Formula, Case, Method, Remark, Result
hydrogenated amorphous silicon carbon nitride (SiCN:H) with 39 at.% H (model composition Si36N22C28H54), "reaction Si-CH3 + HF → Si-F + CH4 of one molecule with one Si-CH3 bond, attack on Si bonded to 2 N and 2 C, cleaving one 1.87 Å bond to C that carries 3 H and 1 Si, at 110°, 111° and 113° to that bond, site chosen for low TS energy", PBE0-D3(BJ) on r2SCAN+rVV10 geometries, not checked against measurements; the glass is a bond-switching model, energy of the pre-reaction complex relative to the gas-phase molecule and the bare glass -0.66 eV
biaxially strained (−1.5%) clean Si(001)-(2×1), "reaction In (second layer) + Si (top layer) → In (top layer) + Si (second layer) (direct exchange between the top two layers; the two bonded atoms swap places directly, with no adatom or vacancy to help), 2.29 nm² simulation cell", rev-vdW-DF2//r2SCAN+rVV10, not checked against measurements; the surface rearranged as it relaxed, energy barrier 0.61 eV
Σ9 (5 5 11)/(1 1 13)[1-10] asymmetric tilt grain boundary in diamond-cubic Si, -, HSE06 hybrid DFT, "from thin grains and few k-points, so it can be tenths of an eV off; a lower structure may exist", calculated energy gap Eg 1.26 eV; highest occupied eigenvalue relative to the bulk VBM -0.07 eV; lowest unoccupied level measured from the bulk CBM 0.08 eV
"thermal ALD of NiAl on Al/Ni-terminated NiAl(110) from Ni(tmeda)Cl2, then AlH(CH3)2", "doses: 10 Pa for 2 s then 100 Pa for 10 s, with 5 s purges, tmeda: tetramethylethylenediamine", a mean-field microkinetic model on optB88-vdW//rev-vdW-DF2 (worse than guessing on published processes), "this model missed its lab check; the model has no sink for the precursor's carbon, so any that stays limits growth; saturation is unsure, as dense layers rebuild the surface; the cycles deposit an excess of the co-reactant's metal, with solid AlN favoured; the co-reactant alone keeps depositing its own metal", net Al loading per cycle at T = 300 °C 19 atoms/nm²; net Ni loading per cycle at T = 300 °C 0.043 atoms/nm²
adsorbate-free anatase TiO2(101), "etch step *Ti + *OH + HF(g) → *Ti-F + H2O(g) (HF turning OH into H2O; once the site has reacted with 1 HF), in-plane supercell area: 1.16 nm2", r2SCAN+rVV10, -, "titanium-fluorine distance in the transition-state geometry, for the bond that forms 2.14 Å; oxygen-hydrogen distance in the transition-state geometry, for the bond that forms 1.43 Å; r(F-H) at the TS, bond broken 1.01 Å; O-Ti interatomic distance at the saddle point, shorter of two bonds the reaction breaks 2.08 Å; r‡(O-Ti), longer of two cleaved bonds 2.22 Å; lower-bound estimate of the imaginary harmonic frequency at the transition state 133 cm⁻¹"
(101) surface of α-cristobalite SiO2 with a single-silanol density of 4.9 nm⁻², "surface O atom (bonded to Si, and to Ta of the adsorbate; 0.3 Å below the adsorbate-free surface's top heavy atom) beside the adsorbed product of the step O-TaCl4* + H2O → O-TaCl3(OH)* + HCl (earlier: TaCl5 binds at O-H and loses Cl as HCl), areal coverage of 0.61 per square nanometer", r2SCAN+rVV10, the product may have lower forms, O–Si bond length 1.65 Å; O–Ta(ads) bond length 1.88 Å
C in place of one Ru atom 0.7 Å below the Ru(10-10) surface, C relaxes off the site, RPBE on rescaled rev-vdW-DF2 geometries, the same calculation in rev-vdW-DF2 missed its lab check on pure metals, "reaction energy for C substitution on the Ru site, consuming CH4(g) and producing 2 H2(g) and Ru(s) 3.10 eV; solute segregation energy (zero at the corresponding site 4.6 Å deep, negative where this site is more stable) -1.58 eV"
amorphous In-Ga-Zn oxide (In:Ga:Zn = 5:1:6), "O atom (bonded to 3 In at 2.07 to 2.20 Å), defect-free, quenched sample 2", r2SCAN with semicore states, "such values missed their lab check; a learned potential made the glass; the sign means little, as η is near 1", ¹⁷O NMR quadrupolar coupling parameter C_Q -2.97 MHz